{"formula": "CaF2 (111) surface", "case": "reaction Ca(HCOO)* + F* → Ca vacancy + CaF(HCOO)(g) at a top Ca atom (originally bonded to 7 F), 1.52 nm² supercell", "xc": "rev-vdW-DF2//r2SCAN+rVV10", "remark": "not checked against measurements", "etch product desorption energy [eV]": 5.38}
{"formula": "ScF3(100) at its fivefold site", "case": "reaction Sc(C2H5)2* + F* → Sc vacancy + ScF(C2H5)2(g) at a top Sc atom (originally bonded to 5 F), 1.62 nm² cell", "xc": "ωB97M-V//r2SCAN+rVV10", "remark": "not checked against measurements; includes a rearrangement of the surface; the vacancy's form may be peculiar to r2SCAN+rVV10", "etch product desorption energy [eV]": 5.28}
{"formula": "CuCl2 (001) surface", "case": "reaction Cu(CH3COO)2* → Cu vacancy + Cu(CH3COO)2(g) at a top Cu atom (originally bonded to 4 Cl), 1.67 nm² supercell", "xc": "RPBE//r2SCAN+rVV10", "remark": "not checked against measurements; a lower magnetic state may exist; its electronic state is in doubt", "etch product desorption energy [eV]": -0.38}
{"formula": "HfF4 (-111) surface", "case": "reaction Hf(acac)2* + 2 F* → Hf vacancy + HfF2(acac)2(g) at a top Hf atom (originally bonded to 6 F), 1.78 nm² supercell", "xc": "HSE06-D3(BJ)//r2SCAN+rVV10", "remark": "not checked against measurements", "etch product desorption energy [eV]": 3.60}
{"formula": "SnF4(001)", "case": "reaction SnI3* + F* → Sn vacancy + SnFI3(g) at a top Sn atom (originally bonded to 6 F), 1.65 nm² cell", "xc": "RPBE//r2SCAN+rVV10", "remark": "not checked against measurements; a state may be metastable", "etch product desorption energy [eV]": -0.06}
{"formula": "α-AlF3(01-12) at its sixfold-coordinated site", "case": "reaction Al(SCH3)3* → Al vacancy + Al(SCH3)3(g) at a top Al atom (originally bonded to 6 F), 1.92 nm² supercell", "xc": "RPBE//r2SCAN+rVV10", "remark": "not checked against measurements; a state may be metastable", "etch product desorption energy [eV]": 1.45}
{"formula": "SrF2(111)", "case": "reaction Sr(CF3COO)2* → Sr vacancy + Sr(CF3COO)2(g) at a top Sr atom (originally bonded to 7 F), 1.29 nm² cell", "xc": "r2SCAN+rVV10", "remark": "not checked against measurements", "etch product desorption energy [eV]": 6.01}
{"formula": "CoCl2(10-14) plus one CoCl2 unit", "case": "reaction Co(THF)2* + 2 Cl* → CoCl2(THF)2(g) at the added Co atom (originally bonded to 4 Cl), 1.49 nm² supercell", "xc": "rev-vdW-DF2//r2SCAN+rVV10", "remark": "not checked against measurements; its electronic state is in doubt", "etch product desorption energy [eV]": 1.47}
{"formula": "(100) surface of β-ZrF4 with one ZrF4 unit added", "case": "reaction Zr(acnac)2* + 2 F* → ZrF2(acnac)2(g) (acnac = 4-iminopent-2-en-2-olate) at the added Zr atom (originally bonded to 6 F), 1.54 nm² supercell", "xc": "rev-vdW-DF2//r2SCAN+rVV10", "remark": "not checked against measurements", "etch product desorption energy [eV]": 2.59}
{"formula": "YF3 (010) surface", "case": "reaction Y(HCOO)2* + F* → Y vacancy + YF(HCOO)2(g) at a top Y atom (originally bonded to 8 F), 1.66 nm² supercell", "xc": "HSE06-D3(BJ)//r2SCAN+rVV10", "remark": "not checked against measurements", "etch product desorption energy [eV]": 5.67}
{"formula": "LaF3 (0001) surface", "case": "reaction La(OiPr)3* → La vacancy + La(OiPr)3(g) at a top La atom (originally bonded to 9 F), 1.33 nm² supercell", "xc": "ωB97M-V//r2SCAN+rVV10", "remark": "not checked against measurements", "etch product desorption energy [eV]": 7.41}
{"formula": "GaF3(01-12) with one added GaF3 unit", "case": "reaction Ga(PMe3)* + 3 F* → GaF3(PMe3)(g) at the added Ga atom (originally bonded to 6 F), 2.01 nm² cell", "xc": "r2SCAN+rVV10", "remark": "not checked against measurements; a state may be metastable", "etch product desorption energy [eV]": 3.22}
{"formula": "ZnF2 (101) surface", "case": "reaction Zn* + 2 F* → Zn vacancy + ZnF2(g) at a top Zn atom (originally bonded to 5 F), 1.32 nm² supercell", "xc": "HSE06-D3(BJ)//r2SCAN+rVV10", "remark": "not checked against measurements", "etch product desorption energy [eV]": 3.49}
{"formula": "MnCl2(10-14)", "case": "reaction Mn(OiPr)* + Cl* → Mn vacancy + MnCl(OiPr)(g) at a top Mn atom (originally bonded to 5 Cl), 1.58 nm² cell", "xc": "rev-vdW-DF2//r2SCAN+rVV10", "remark": "not checked against measurements", "etch product desorption energy [eV]": 2.50}
{"formula": "fluorinated (-111) facet of m-ZrO2 carrying 18.0 F per square nanometre", "case": "reaction Zr(CF3COO)4* → Zr vacancy + Zr(CF3COO)4(g) at a top Zr atom (originally bonded to 6 F; already out on the surface, 6.4 Å from its lattice site), reconstructed surface, 1.33 nm² cell", "xc": "r2SCAN+rVV10", "remark": "not checked against measurements; crowded by its periodic images; includes a rearrangement of the surface; the surface has many rebuilt forms, and lower ones may exist; the surface is metastable, as it has a lower form", "etch product desorption energy [eV]": 4.81}
{"formula": "Fe(110) + adatom", "case": "reaction Fe(CH3COO)2* → Fe(CH3COO)2(g) at the added Fe atom (originally bonded to 4 Fe), 1.44 nm² supercell", "xc": "rev-vdW-DF2//r2SCAN+rVV10", "remark": "not checked against measurements; a state may be metastable; its electronic state is in doubt", "etch product desorption energy [eV]": 4.03}